formula & space group & system & functional & result \\
\hline
LiGa2S2Br & P3m1 & - & r²SCAN & magnetic moment 0.00 μB/atom \\
PdSi$_{2}$S$_{5}$ & Amm2, orthorhombic & - & optB86b-vdW & calculated least direct gap 1.84 eV \\
TaOF3 & Immm & - & r²SCAN+rVV10 & magnetic moment 0.00 μB/atom \\
KCa2CuO2Cl3 & Amm2 & - & r²SCAN & volume 19.3 Å³/atom \\
Sc$_{2}$Ir$_{5}$GaB$_{2}$ & P4/mbm, tetragonal & - & r²SCAN & volume 13.3 Å³/atom \\
Li$_{3}$Rh$_{4}$Ga & Im-3m, cubic & - & r²SCAN & largest atomic moment 0.09 μB; magnetisation 0.04 T; size of the spin polarisation at Fermi level 10 %; lead of parallel spins over the best other order 0.0 meV per magnetic atom \\
FeCrF$_{6}$ & R-3, rhombohedral & start: r²SCAN & G0W0@r²SCAN & band gap by G0W0 from r2SCAN 3.71 eV; least direct gap within one spin by G0W0 from r2SCAN 3.75 eV; splitting of the conduction edge between the spins by G0W0 from r2SCAN 2.32 eV; splitting of the valence edge between the spins by G0W0 from r2SCAN 1.66 eV \\
CaLaCoO$_{4}$ & P4/mmm, tetragonal & - & r²SCAN & volume 12.1 Å³/atom \\